PBEsol run on BaHfN2 (#129) finished: min. optical phonon freq. at Γ (imag. as negative) = 66.21 cm⁻¹, average lattice thermal conductivity at room temperature = 5.660 W/mK, κ_ph(300 K) perpendicular to the c axis = 6.511 W/mK, c-axis lattice thermal conductivity at room temperature = 3.957 W/mK, isotropic average of the lattice thermal conductivity tensor at room temperature in the absence of isotopic disorder = 5.679 W/mK
r2SCAN+SOC run on KIn2 (Imma) finished: average DOS within approximately ±0.2 eV of the Fermi level = 0.558 states/eV per atom
r2SCAN+rVV10 run on YSO (#64) (remark: doubtful) finished: m_e* = 0.53 m_e
PBEsol+D3(BJ) run on K2InH5 (P4/mmm) finished: bulk elastic modulus = 20 GPa
PBEsol run on hexagonal La2O3 (P-3m1), +3% uniaxial strain along [11-20] finished: static k value = 28; vs experiment: unstrained La2O3 (P-3m1): static permittivity 30 (approximate)
OFR2 run on YRuIr (#74), -1.5% biaxial strain in the (001) plane finished: average DOS within approximately ±0.2 eV of the Fermi level = 0.939 states/eV per atom
PBEsol run on ordered ZnS0.8Te0.2 (#156), -3% uniaxial strain along [1-100] (remark: without LO-TO splitting) finished: highest-frequency Γ mode without LO–TO splitting = 340 cm⁻¹
PBEsol run on θ-manganese mononitride, -1.5% uniaxial strain along [110] finished: volume per atom = 8 Å^3/atom
r2SCAN run on HgSO4 (Pmn21) finished: G_VRH = 21.56 GPa, modulus of elasticity (Hill average) = 58.91 GPa, VRH Poisson's ratio = 0.366, polycrystalline longitudinal sound velocity = 3.995 km s⁻¹, speed of sound (shear waves, polycrystal) = 1.837 km s⁻¹
HSE06 run on C15 LaMg2 (Fd-3m) finished: min. optical phonon freq. at Γ (imag. as negative) = 55.80 cm⁻¹
r2SCAN run on Al5PAsSb3 (#44), at 1 GPa finished: volume per atom = 26 Å^3/atom
PBEsol run on MgYAl4 (#164) finished: calculated bandgap energy = 0.0 eV
PBEsol run on SnHg3S4 (#215) finished: volume per atom = 27 Å^3/atom
PET-OMat-S (machine-learned potential) run on K4H2ClBr (P2/m), -1.5% biaxial strain in the (001) plane finished: energy relative to the unstrained structure = 1.047 meV atom⁻¹, average in-plane normal stress (+ tensile, − compressive) = -0.386 GPa
r2SCAN run on TiZrCrRu (#99) finished: E_form = -0.3 eV/atom
PBEsol run on sinoite (disilicon dinitride oxide), +4.5% biaxial strain in the (001) plane finished: calculated min. direct gap = 4.259 eV
r2SCAN run on SiGe13 (#119) finished: min. optical phonon freq. at Γ (imag. as negative) = 52.85 cm⁻¹, average lattice thermal conductivity at room temperature = 39.18 W/mK, κ_ph(300 K) perpendicular to the c axis = 45.30 W/mK, isotropic average of the lattice thermal conductivity tensor at room temperature in the absence of isotopic disorder = 43.94 W/mK
r2SCAN run on ordered In0.25Al0.75N (#38), +1.5% biaxial strain in the (001) plane finished: unit-cell parameter a = 3.240 Å, b lattice parameter = 6.517 Å, lattice parameter c = 8.918 Å, calculated density = 4.441 g/cm^3, average nearest-neighbor distance = 1.925 Å, shortest N–neighbor distance in the first coordination shell = 1.861 Å
r2SCAN run on Ti2GaN (#166), +1.5% shear strain between [1-100] and [0001] finished: min. optical phonon freq. at Γ (imag. as negative) = 129.0 cm⁻¹
r2SCAN+SOC run on ordered Ti0.2Zr0.8 (#166) finished: average DOS within approximately ±0.2 eV of the Fermi level = 1.891 states/eV per atom
LDA run on ordered Si0.5Ge0.5 (#44) finished: volume per atom = 22 Å^3/atom
PBEsol run on Ba2Sr2AsBiO (#44) finished: bulk elastic modulus = 39 GPa
PBEsol run on CuNb2S5O (#1), +1.5% uniaxial strain along [010] (remark: without LO-TO splitting) finished: highest-frequency Γ mode without LO–TO splitting = 654 cm⁻¹
PET-OMAD-S (machine-learned potential) run on ordered AlAs0.8Sb0.2 (#119) finished: E_form = -0.4 eV/atom